DFT results

Compound & Case & Theory & Remark & Result \\
\hline
SiF$_{3}$(a) → SiF$_{2}$(a) + F(a) on the Rh(111) facet & - & rev-vdW-DF2 & this method missed its lab check & activation barrier relative to the adsorbed reactant 1.33 eV \\
gas-phase dissociative ionization e⁻ + Ge(dmamp)2 → Ge(dmamp)⁺ + dmamp + 2 e⁻ & dmamp: 1-dimethylamino-2-methyl-2-propoxo & ωB97M-V//ωB97X-D3(BJ) & not checked against measurements & thermodynamic threshold energy at 0 K 9.31 eV \\
reaction between H$_{3}$PO$_{4}$ and Si(OH)$_{2}$(OSiH$_{3}$)(CH$_{2}$SiH$_{3}$) in aqueous solution giving Si(OH)$_{2}$(CH$_{2}$SiH$_{3}$)(OP(O)(OH)$_{2}$) and SiH$_{3}$(OH) & 1 M undissociated species in pure water, implicit solvent only & ωB97M-V/C-PCM//B3LYP-D4 & checked against only a few measurements & ΔG of reaction (25 °C) 5.5 kJ mol⁻¹ \\
F⁺ fragment ion production via e⁻ + SiF$_{3}$(NH$_{2}$) → SiF$_{2}$(NH$_{2}$) + F⁺ + 2e⁻ in the gas phase & - & PBE0-D3(BJ)//ωB97X-D3(BJ) & not checked against measurements & thermodynamic threshold energy at 0 K 24.18 eV \\
aqueous Si-O scission with HF as the etching species (Si(OSiH$_{3}$)(OH)$_{2}$-OSiH$_{3}$ cluster for SiO$_{2}$) & associative pathway, 4 additional explicit waters, etchant concentration 1 mol/L & ωB97M-V/SMD//B3LYP-D4 & this method missed its lab check & ΔE‡_elec(gas) contribution to ΔG‡ (25 °C) -20.2 kJ mol⁻¹; solvation contribution to the Gibbs free energy of activation (implicit solvent, 25 °C) -1.0 kJ mol⁻¹; ZPE part of the Gibbs barrier (25 °C) 16.7 kJ mol⁻¹; thermal enthalpy term in the activation free energy at 25 °C -5.7 kJ mol⁻¹; entropy correction (-TΔS) to the Gibbs activation energy at 25 °C 69.7 kJ mol⁻¹ \\
CH$_{3}$NH$_{2}$* → CH$_{3}$NH* + H* on the N-terminated ε-TaN(10-11) surface & - & RPBE//rev-vdW-DF2 & - & activation barrier relative to the adsorbed reactant 0.89 eV; transition-state energy referenced to the vapor-phase reactant -0.37 eV \\
dissociative electron ionisation of isolated MnO(OH)$_{2}$ (products: MnO(OH), OH⁺, 2 e⁻) & - & B2GP-PLYP-D3(BJ)//ωB97X-D3(BJ) & not checked against measurements; spin-contaminated & thermodynamic threshold energy at 0 K 15.58 eV \\
polar orthorhombic (Pca21) ZrO2 & (111) film at 0% biaxial strain, uniform polarization reversal with the polar and spacer layers swapping roles & r2SCAN & not checked against measurements & transition-state energy for polarization switching, relative to the initial polar state 41.1 meV per formula unit; spontaneous polarisation along c, taken as half the switched charge 51.7 μC cm⁻² \\